DFT results

According to transition-state theory on HSE06-D3(BJ)//r²SCAN+rVV10, the reaction MoO2Cl2 → MoOCl2* + O* on 2×1-reconstructed Si(100) with both atoms of each dimer terminated by one H apiece (1.18 nm² supercell, gas pressure 10 Pa) (remark: r2SCAN+rVV10 missed its lab check on sticking probabilities; a lower, reacted state exists; a spin crossing wasn't calculated; a structure isn't fully relaxed; the path was followed in a higher electronic state; with estimated vibrations) has a log10 of the rate constant of the reaction from the adsorbed state in s⁻¹ (250 °C) of 1.3.